Calculated properties

At the a collision-limit estimate on ωB97M(2)//PBE0-D3(BJ) level, the gas-phase reaction IrF3 → IrF2 + F (remark: not checked against measurements) shows a log10 of an upper bound on the high-pressure rate constant in s⁻¹ (200 °C) of -17.6, a log10 of an upper bound on the high-pressure rate constant in s⁻¹ (300 °C) of -11.8 and a log10 of an upper bound on the high-pressure rate constant in s⁻¹ (400 °C) of -7.7.
At the a collision-limit estimate on ωB97M(2)//PBE0-D3(BJ) level, the gas-phase reaction Zr(SiH3)Cl3 → ZrCl3 + SiH3 (remark: not checked against measurements) shows a log10 of an upper bound on the high-pressure rate constant in s⁻¹ (200 °C) of -7.1, a log10 of an upper bound on the high-pressure rate constant in s⁻¹ (300 °C) of -2.7 and a log10 of an upper bound on the high-pressure rate constant in s⁻¹ (400 °C) of 0.3.
At the a collision-limit estimate on CCSD(T)//PBE0-D3(BJ) level, the gas-phase reaction AlMeCl2(PH3) → AlMeCl2 + PH3 (remark: not checked against measurements) shows a log10 of an upper bound on the high-pressure rate constant in s⁻¹ (200 °C) of 10.7, a log10 of an upper bound on the high-pressure rate constant in s⁻¹ (300 °C) of 11.7 and a log10 of an upper bound on the high-pressure rate constant in s⁻¹ (400 °C) of 12.5.
According to a collision-limit estimate on ωB97M(2)//PBE0-D3(BJ), the gas-phase reaction SbCl2I → SbCl2 + I (remark: not checked against measurements) has a log10 of an upper bound on the high-pressure rate constant in s⁻¹ (200 °C) of -6.9, a log10 of an upper bound on the high-pressure rate constant in s⁻¹ (300 °C) of -2.9 and a log10 of an upper bound on the high-pressure rate constant in s⁻¹ (400 °C) of 0.0.
According to a collision-limit estimate on CCSD(T)//PBE0-D3(BJ), the gas-phase reaction AlH2Et → AlH2 + Et (remark: not checked against measurements) has a log10 of an upper bound on the high-pressure rate constant in s⁻¹ (200 °C) of -16.5, a log10 of an upper bound on the high-pressure rate constant in s⁻¹ (300 °C) of -10.4 and a log10 of an upper bound on the high-pressure rate constant in s⁻¹ (400 °C) of -6.1.
According to a collision-limit estimate on ωB97M-V//PBE0-D3(BJ), the gas-phase reaction HfCl(NH2)3 → Hf(NH2)3 + Cl (remark: not checked against measurements) has a log10 of an upper bound on the high-pressure rate constant in s⁻¹ (200 °C) of -42.2, a log10 of an upper bound on the high-pressure rate constant in s⁻¹ (300 °C) of -31.9 and a log10 of an upper bound on the high-pressure rate constant in s⁻¹ (400 °C) of -24.7.
According to a collision-limit estimate on ωB97M-V//PBE0-D3(BJ), the gas-phase reaction BMe(OMe)2 → BMe(OMe) + OMe (remark: not checked against measurements) has a log10 of an upper bound on the high-pressure rate constant in s⁻¹ (200 °C) of -42.5, a log10 of an upper bound on the high-pressure rate constant in s⁻¹ (300 °C) of -31.7 and a log10 of an upper bound on the high-pressure rate constant in s⁻¹ (400 °C) of -24.1.
According to a collision-limit estimate on CCSD(T)//PBE0-D3(BJ), the gas-phase reaction NiBr → Ni + Br (remark: not checked against measurements; a ground state's spin is unsure) has a log10 of an upper bound on the high-pressure rate constant in s⁻¹ (200 °C) of -19.3, a log10 of an upper bound on the high-pressure rate constant in s⁻¹ (300 °C) of -13.4 and a log10 of an upper bound on the high-pressure rate constant in s⁻¹ (400 °C) of -9.2.
At the a collision-limit estimate on ωB97M-V//PBE0-D3(BJ) level, the gas-phase reaction InH3(NMe3) → InH3 + NMe3 (remark: not checked against measurements) shows a log10 of an upper bound on the high-pressure rate constant in s⁻¹ (200 °C) of 7.2, a log10 of an upper bound on the high-pressure rate constant in s⁻¹ (300 °C) of 8.9 and a log10 of an upper bound on the high-pressure rate constant in s⁻¹ (400 °C) of 10.1.
According to a collision-limit estimate on ωB97M-V//PBE0-D3(BJ), the gas-phase reaction AlMe2Cl(NCMe) → AlMe2Cl + MeCN (NCMe: acetonitrile) (remark: not checked against measurements) has a log10 of an upper bound on the high-pressure rate constant in s⁻¹ (200 °C) of 8.6, a log10 of an upper bound on the high-pressure rate constant in s⁻¹ (300 °C) of 10.2 and a log10 of an upper bound on the high-pressure rate constant in s⁻¹ (400 °C) of 11.2.
At the a collision-limit estimate on ωB97M-V//PBE0-D3(BJ) level, the gas-phase reaction SnMe(OMe)3 → Sn(OMe)3 + Me (remark: not checked against measurements) shows a log10 of an upper bound on the high-pressure rate constant in s⁻¹ (200 °C) of -13.1, a log10 of an upper bound on the high-pressure rate constant in s⁻¹ (300 °C) of -7.5 and a log10 of an upper bound on the high-pressure rate constant in s⁻¹ (400 °C) of -3.7.
According to a collision-limit estimate on ωB97M(2)//PBE0-D3(BJ), the gas-phase reaction Mo(OMe)6 → Mo(OMe)5 + OMe (remark: not checked against measurements) has a log10 of an upper bound on the high-pressure rate constant in s⁻¹ (200 °C) of -5.9, a log10 of an upper bound on the high-pressure rate constant in s⁻¹ (300 °C) of -1.3 and a log10 of an upper bound on the high-pressure rate constant in s⁻¹ (400 °C) of 1.8.
At the a collision-limit estimate on PBE0-D3(BJ) level, the gas-phase reaction CoCp(CO)(NH3) → CoCp(NH3) + CO (remark: not checked against measurements; a ground state's spin is unsure) shows a log10 of an upper bound on the high-pressure rate constant in s⁻¹ (200 °C) of 3.3, a log10 of an upper bound on the high-pressure rate constant in s⁻¹ (300 °C) of 5.7 and a log10 of an upper bound on the high-pressure rate constant in s⁻¹ (400 °C) of 7.4.
According to a collision-limit estimate on ωB97M(2)//PBE0-D3(BJ), the gas-phase reaction Hf(NMe2)3(NC4H8) → Hf(NMe2)3 + NC4H8 (NC4H8: pyrrolidino) (remark: not checked against measurements) has a log10 of an upper bound on the high-pressure rate constant in s⁻¹ (200 °C) of -24.3, a log10 of an upper bound on the high-pressure rate constant in s⁻¹ (300 °C) of -16.6 and a log10 of an upper bound on the high-pressure rate constant in s⁻¹ (400 °C) of -11.2.
At the a collision-limit estimate on PBE0-D3(BJ) level, the gas-phase reaction InBr3(C2H4) → InBr3 + C2H4 (remark: not checked against measurements) shows a log10 of an upper bound on the high-pressure rate constant in s⁻¹ (200 °C) of 11.4, a log10 of an upper bound on the high-pressure rate constant in s⁻¹ (300 °C) of 12.3 and a log10 of an upper bound on the high-pressure rate constant in s⁻¹ (400 °C) of 13.0.
At the a collision-limit estimate on ωB97M(2)//PBE0-D3(BJ) level, the gas-phase reaction Zn(dmae)2 → Zn(dmae) + dmae (dmae: 2-dimethylaminoethoxo) (remark: not checked against measurements) shows a log10 of an upper bound on the high-pressure rate constant in s⁻¹ (200 °C) of -24.8, a log10 of an upper bound on the high-pressure rate constant in s⁻¹ (300 °C) of -16.7 and a log10 of an upper bound on the high-pressure rate constant in s⁻¹ (400 °C) of -11.0.
At the a collision-limit estimate on ωB97M-V//PBE0-D3(BJ) level, the gas-phase reaction Sc(SiMe3)Cl2 → ScCl2 + SiMe3 (remark: not checked against measurements) shows a log10 of an upper bound on the high-pressure rate constant in s⁻¹ (200 °C) of -5.6, a log10 of an upper bound on the high-pressure rate constant in s⁻¹ (300 °C) of -1.4 and a log10 of an upper bound on the high-pressure rate constant in s⁻¹ (400 °C) of 1.5.
At the a collision-limit estimate on ωB97M-V//PBE0-D3(BJ) level, the gas-phase reaction SiCl3(Me-amd) → SiCl2(Me-amd) + Cl (Me-amd: N,N'-dimethylacetamidinato) (remark: not checked against measurements) shows a log10 of an upper bound on the high-pressure rate constant in s⁻¹ (200 °C) of -32.7, a log10 of an upper bound on the high-pressure rate constant in s⁻¹ (300 °C) of -23.9 and a log10 of an upper bound on the high-pressure rate constant in s⁻¹ (400 °C) of -17.8.
According to a collision-limit estimate on ωB97M(2)//PBE0-D3(BJ), the gas-phase reaction Cr(C6H6)(CO)3 → Cr(CO)3 + C6H6 (remark: not checked against measurements; far from the other functionals; a ground state's spin is unsure) has a log10 of an upper bound on the high-pressure rate constant in s⁻¹ (200 °C) of -27.4, a log10 of an upper bound on the high-pressure rate constant in s⁻¹ (300 °C) of -18.9 and a log10 of an upper bound on the high-pressure rate constant in s⁻¹ (400 °C) of -12.9.
According to a collision-limit estimate on ωB97M(2)//PBE0-D3(BJ), the gas-phase reaction SiF3(OH) → SiF3 + OH (remark: not checked against measurements) has a log10 of an upper bound on the high-pressure rate constant in s⁻¹ (200 °C) of -45.9, a log10 of an upper bound on the high-pressure rate constant in s⁻¹ (300 °C) of -34.8 and a log10 of an upper bound on the high-pressure rate constant in s⁻¹ (400 °C) of -27.0.
At the a collision-limit estimate on ωB97M-V//PBE0-D3(BJ) level, the gas-phase reaction PH2(nPr) → PH2 + nPr (remark: not checked against measurements) shows a log10 of an upper bound on the high-pressure rate constant in s⁻¹ (200 °C) of -13.5, a log10 of an upper bound on the high-pressure rate constant in s⁻¹ (300 °C) of -7.7 and a log10 of an upper bound on the high-pressure rate constant in s⁻¹ (400 °C) of -3.7.
At the a collision-limit estimate on ωB97M-V//PBE0-D3(BJ) level, the gas-phase reaction RhCp(CO)(N2) → RhCp(CO) + N2 (remark: not checked against measurements; a ground state's spin is unsure) shows a log10 of an upper bound on the high-pressure rate constant in s⁻¹ (200 °C) of 7.4, a log10 of an upper bound on the high-pressure rate constant in s⁻¹ (300 °C) of 9.2 and a log10 of an upper bound on the high-pressure rate constant in s⁻¹ (400 °C) of 10.4.
At the a collision-limit estimate on r2SCAN-D4//PBE0-D3(BJ) level, the gas-phase reaction Zr(SiCl3)(NMe2)3 → Zr(NMe2)3 + SiCl3 (remark: not checked against measurements) shows a log10 of an upper bound on the high-pressure rate constant in s⁻¹ (200 °C) of -13.4, a log10 of an upper bound on the high-pressure rate constant in s⁻¹ (300 °C) of -7.6 and a log10 of an upper bound on the high-pressure rate constant in s⁻¹ (400 °C) of -3.5.
At the a collision-limit estimate on ωB97M(2)//PBE0-D3(BJ) level, the gas-phase reaction SnI3 → SnI2 + I (remark: not checked against measurements) shows a log10 of an upper bound on the high-pressure rate constant in s⁻¹ (200 °C) of 5.4, a log10 of an upper bound on the high-pressure rate constant in s⁻¹ (300 °C) of 7.3 and a log10 of an upper bound on the high-pressure rate constant in s⁻¹ (400 °C) of 8.7.